According to r²SCAN, a (10-10)-oriented SiO2 surface [P6_1] has an ionization energy of 7.2 eV. When SiO2 (amorphous) is measured, the ionisation energy is 9.4 eV.